Simulation summary

Within r2SCAN, tetragonal WRuZn in #129 is found to have a reflectance at a wavelength of 450 nm of 61 %, a reflectance at a wavelength of 550 nm of 56 %, a reflectance at a wavelength of 633 nm of 54 % and a reflectance at a wavelength of 650 nm of 55 %.